Computed values

With r²SCAN+U, we obtain for TiVO4 (space group C2) an electron mass (along c) of 1.4 m_e, an electron mass (along b) of 1.7 m_e and an electron mass (normal to the bc plane) of 7.4 m_e. Calculations on MgAg5 (space group P-62m) with r2SCAN yield a mean Bader charge (Mg) of 1.57 e and a mean Bader charge (Ag) of -0.31 e.